BaRhO6I in P312, +2.25% shear strain between [11-20] and [0001] / r2SCAN meta-GGA (remark: without LO-TO splitting) / ω_max(Γ): 668 cm-1